Crystal	Space group	Functional	Remark	Bulk elastic modulus [GPa]
Cd2Zn3S3Se2	R3m	PET-MAD-S 1.6 (machine-learned potential)	-	61
MoTa<sub>2</sub>B<sub>4</sub>	Immm	SevenNet-l3i5 (machine-learned potential)	-	272
Ir<sub>6</sub>Ti<sub>4</sub>LaCa	I4/mmm	PET-MAD-S 1.6 (machine-learned potential)	-	152
Hg<sub>4</sub>Mg<sub>2</sub>TeSe<sub>5</sub>	Cm	PET-OMat-S (machine-learned potential)	-	40
Hf<sub>2</sub>CP	P6<sub>3</sub>/mmc	DFT-PBEsol	-	194
FePt5	Cmmm	PET-OMat-S (machine-learned potential)	-	175
GaIn<sub>2</sub>PAs<sub>2</sub>	Imm2	PET-OMAD-S (machine-learned potential)	-	60
AlYO<sub>2</sub>S	P4mm	DFT-PBEsol	-	125
NbNaRb<sub>2</sub>Se<sub>4</sub>	I-42m	DFT-PBEsol	-	17
WAlO4	C2/m	PET-OMAD-S (machine-learned potential)	-	245
ScLu<sub>3</sub>S<sub>8</sub>	P1	MACE-MPA-0 (machine-learned potential)	-	77
BiNa<sub>2</sub>Cs	Pmmn	DFT-PBEsol	-	11
RhRuMoSi	I4/mmm	DFT-PBEsol	-	289
Al<sub>2</sub>HgSe<sub>2</sub>	R-3m	PET-OMAD-S (machine-learned potential)	doubtful: it relaxed to a cell whose proportions differ from the given one's by over 8%	21
SrBa<sub>3</sub>O<sub>8</sub>	Immm	MACE-MPA-0+D3(BJ) (machine-learned potential)	-	86
Cd<sub>3</sub>MgSeTe<sub>3</sub>	P3m1	PET-OMAD-S+D3(BJ) (machine-learned potential)	-	45
PbCaF4	I41/amd	PET-MAD-S 1.6 (machine-learned potential)	-	77
HgIn<sub>2</sub>Se<sub>4</sub> (mercury indium selenide)	I-4	DFT-PBEsol	-	29
Al<sub>3</sub>GaIn<sub>4</sub>Sb<sub>8</sub>	P-4m2	DFT-PBEsol	-	48
AuZr<sub>2</sub>Mg	P4mm	DFT-PBEsol	-	84
Pb<sub>2</sub>AcNaS<sub>4</sub>	I4/mmm	MACE-MPA-0 (machine-learned potential)	-	49
WZr<sub>5</sub>	C2/m	DFT-PBEsol	-	105
GaCu<sub>2</sub>Ti	F-43m	DFT-PBEsol	-	145
CuAg<sub>9</sub>	P4/mmm	EAM (force field)	-	108
NbTiSi<sub>2</sub>	Pmc2<sub>1</sub>	PET-OMat-S (machine-learned potential)	-	166
ScZrTi2Sb2	I4mm	DFT-PBEsol	-	113
CdZnMgGe<sub>3</sub>As<sub>6</sub>	P1	PET-OMat-S (machine-learned potential)	-	52
Zr<sub>3</sub>SeS<sub>2</sub>	R32	DFT-HSE06	-	144
ZnCuIrSr	R3m	DFT-PBEsol	-	72
Zn<sub>3</sub>ScY<sub>2</sub>	P4/mmm	PET-OMAD-S (machine-learned potential)	-	64
AlGa<sub>2</sub>P<sub>2</sub>N	I-4m2	DFT-PBEsol	-	105
AlZr<sub>4</sub>AsN<sub>2</sub>	P-6m2	PET-MAD-S 1.6 (machine-learned potential)	-	144